Task: estimate the r²SCAN+rVV10 result for a lone Pt adatom on biaxially stretched graphene (3% tensile strain).
Answer: distance to the nearest C atom (at its lowest site) 2.06 Å, height above the clean surface's outermost atom (at its lowest site) 2.09 Å, Bader charge (at its lowest site) 0.05 e and magnitude of its Hirshfeld spin moment (at its lowest site) 0.00 μB